## loss of Cl⁻ from NbCl<sub>3</sub> on gas-phase electron attachment to leave neutral NbCl<sub>2</sub>
r2SCAN-D4//ωB97X-D3(BJ) results
remark: not checked against measurements
thermochemical threshold E<sub>th</sub>(0 K): 0.82 eV